Calculated properties

dicobalt carbide [P-31m] by r2SCAN → ΔE_f 0.25 eV per atom [experimental value: Co2C (Pnnm): formation enthalpy = 16.7 kJ/mol, or 0.0577 eV/atom (298 K)]
Sn2Se3Te [R3m] by optB88-vdW (remark: doubtful: it includes the strain energy of another functional's geometry) → ΔE_f -0.12 eV per atom
BaSrIr2O6 [P3m1] by PBEsol → ΔE_f -1.66 eV per atom
Sr2Al2Se5 [Ima2] by r2SCAN → ΔE_f -1.53 eV per atom
RuPt3Ni4Ge4 [P3m1] by mBEEF (remark: doubtful: it includes the strain energy of another functional's geometry) → ΔE_f -0.27 eV per atom
MgZn3SeTe3 [Amm2] by PET-OMat-S (machine-learned potential) → ΔE_f -0.59 eV per atom
Ni3AuSn2 [P6_3/mmc] by MACE-MPA-0 (machine-learned potential) → ΔE_f -0.19 eV per atom
Ti2Al3Ir3 [R-3m] by BEEF-vdW → ΔE_f -0.66 eV per atom